Computed values

r2SCAN gives Zn4OS3 (P-43m) a specific heat at constant volume at 298 K of 0.472 J g⁻¹ K⁻¹.
r²SCAN+U gives BiMnVO5 (P-1) a specific heat at constant volume at 298 K of 0.392 J g⁻¹ K⁻¹.